An In atom (neighbours O at 2.05, 2.10, 2.12, 2.13 and 2.19 Å; nearest metal Ga at 2.84 Å) in a-InGaZnO4 (low density, 4.75 g/cc) (defect-free, quenched sample 1) was studied in DFT-r2SCAN (remark: not checked against measurements; a learned potential made the glass), where its initial-state In 1s core-level binding energy shift relative to the In average in the defect-free film equals -0.09 eV.